Simulation summary

r2SCAN with HSE06 band edges gives Hf on Si's site in 4H-SiC in P63mc (on the 2a site with 4 C neighbours at a mean 1.88 Å, in the growth that favours it most, with chemical potentials relative to the elements of -1.65 eV for Hf and -0.07 eV for Si) (remark: not checked against measurements) a charge-state 0 formation energy (E_F at the VB maximum) of 3.12 eV and an energy of defect formation with the Fermi level at the gap centre of 3.12 eV.

r2SCAN with HSE06 band edges gives a Mg(i) center in Al7GaN8 in Cm (alloy with ordered site occupancies, growth conditions best suited to forming the defect, μ_Mg − μ_Mg(elemental) = -0.67 eV) (remark: a lower state may be missing; not checked against measurements) a charge-state +2 formation energy (E_F at the VB maximum) of -0.38 eV, a charge-state 0 formation energy (E_F at the VB maximum) of 8.28 eV and an energy of defect formation with the Fermi level at the gap centre of 4.85 eV.

r2SCAN with HSE06 band edges gives Na on Ti's site in cubic SrTiO3 in Pm-3m (in the growth that favours it most, with chemical potentials relative to the elements of -1.91 eV for Na and -8.87 eV for Ti) (remark: not checked against measurements) a charge-state -1 formation energy (E_F at the VB maximum) of 5.41 eV, a charge-state -3 formation energy (E_F at the VB maximum) of 6.24 eV and an energy of defect formation with the Fermi level at the gap centre of 1.25 eV.

r2SCAN with HSE06 band edges predicts that a B(Al) center in normal spinel Al2MgO4 (at the chemical-potential limit giving the lowest formation energy, Δμ(B) = -5.1 eV, Δμ(Al) = -6.71 eV (elemental references)) (remark: an unsure finite-size correction; not checked against measurements) has a charge-state +3 formation energy (E_F at the VB maximum) of 0.60 eV.

r2SCAN+rVV10 with HSE06 band edges gives Al on W's site in 2H-WS2 in P63/mmc (in the growth that favours it most, with chemical potentials relative to the elements of -3.15 eV for Al and -2.74 eV for W) (remark: a lower state may be missing; not checked against measurements) a charge-state 0 formation energy (E_F at the VB maximum) of 3.40 eV, a charge-state -1 formation energy (E_F at the VB maximum) of 3.78 eV and an energy of defect formation with the Fermi level at the gap centre of 2.99 eV.

r2SCAN+rVV10 with HSE06 band edges predicts that a B(Sn) center in alpha-SnO in P4/nmm (at the chemical-potential limit giving the lowest formation energy, Δμ(B) = -2.13 eV, Δμ(Sn) = 0 eV (elemental references)) (remark: an unsure finite-size correction; not checked against measurements) has a charge-state +1 formation energy (E_F at the VB maximum) of 1.69 eV and an energy of defect formation with the Fermi level at the gap centre of 1.82 eV.

r2SCAN with HSE06 band edges gives a P(Al) center in Al3YN4 in Cm (chemically ordered alloy, host site 2a with 4-fold N coordination, d_avg = 1.96 Å, μ_P = 0 eV and μ_Al = 0 eV vs. the elements) (remark: not checked against measurements) a charge-state +2 formation energy (E_F at the VB maximum) of -1.73 eV, a charge-state 0 formation energy (E_F at the VB maximum) of 3.33 eV, a charge-state -1 formation energy (E_F at the VB maximum) of 7.17 eV, a charge-state -2 formation energy (E_F at the VB maximum) of 9.97 eV, a charge-state -3 formation energy (E_F at the VB maximum) of 13.42 eV and an energy of defect formation with the Fermi level at the gap centre of 1.98 eV.

r2SCAN with HSE06 band edges + a hydrogenic model with r2SCAN's band mass predicts that a Br(O) center in GaInZnO4 in R3m (site 3a, first shell 1 × Ga and 3 × Zn at 1.98 Å on average, in the dopant's best-case growth limit, with Br at -1.44 eV and O at -3.03 eV versus their elemental reference phases) (remark: not converged with the cell's size; not checked against measurements) has a charge-state 0 formation energy (E_F at the VB maximum) of 1.79 eV.

r2SCAN with HSE06 band edges predicts that a Ba(Si) center in diamond cubic Si in Fd-3m (at the chemical-potential limit giving the lowest formation energy, Δμ(Ba) = -1.35 eV, Δμ(Si) = 0 eV (elemental references)) (remark: not converged with the cell's size; not checked against measurements) has a charge-state +1 formation energy (E_F at the VB maximum) of 4.35 eV, a charge-state 0 formation energy (E_F at the VB maximum) of 4.89 eV, a charge-state -1 formation energy (E_F at the VB maximum) of 5.73 eV, a charge-state -2 formation energy (E_F at the VB maximum) of 6.94 eV and an energy of defect formation with the Fermi level at the gap centre of 4.89 eV.

r2SCAN with HSE06 band edges gives a Ca(Ta) center in B-Ta2O5 (at the chemical-potential limit giving the lowest formation energy, Δμ(Ca) = -7.07 eV, Δμ(Ta) = -8.07 eV (elemental references)) (remark: not checked against measurements) a charge-state -1 formation energy (E_F at the VB maximum) of 8.01 eV, a charge-state -3 formation energy (E_F at the VB maximum) of 10.51 eV and an energy of defect formation with the Fermi level at the gap centre of 3.40 eV.

r2SCAN with HSE06 band edges predicts that a Zr(Al) center in yttrium aluminum garnet (Al5Y3O12) (site 16a, first shell 6 × O at 1.92 Å on average, in the dopant's best-case growth limit, with Zr at -0.78 eV and Al at -0.53 eV versus their elemental reference phases) (remark: not checked against measurements) has a charge-state +1 formation energy (E_F at the VB maximum) of -3.99 eV, a charge-state -1 formation energy (E_F at the VB maximum) of 7.77 eV and an energy of defect formation with the Fermi level at the gap centre of -0.86 eV.

r2SCAN with HSE06 band edges predicts that a Cl(i) center in zeta-Nb2O5 (growth conditions chosen to minimise the dopant's formation energy, Cl chemical potential -1.2 eV referenced to the element) (remark: a lower state may be missing; not checked against measurements) has a charge-state +3 formation energy (E_F at the VB maximum) of -1.01 eV, a charge-state +2 formation energy (E_F at the VB maximum) of 0.81 eV, a charge-state +1 formation energy (E_F at the VB maximum) of 1.83 eV, a charge-state 0 formation energy (E_F at the VB maximum) of 4.94 eV, a charge-state -1 formation energy (E_F at the VB maximum) of 7.19 eV and an energy of defect formation with the Fermi level at the gap centre of 3.86 eV.